First-principles data

(101)-oriented alpha-cristobalite SiO2 with 4.9 Q3 Si-OH surface sites per nm², band of the O-H stretch of hydrogen-bonded OH bonded to Hf and Si (one mode per cell) at the reacting site before the step O-HfBr3* + H2S → O-HfBr2(SH)* + HBr (earlier: HfBr4 binds at O-H and loses Br as HBr), slab model with a cell area of 1.6 nm² / r2SCAN+rVV10 (remark: such values missed their lab check in r2SCAN+rVV10; rough for a hydrogen-bonded group) / ν_anh (Morse estimate) 3296 1/cm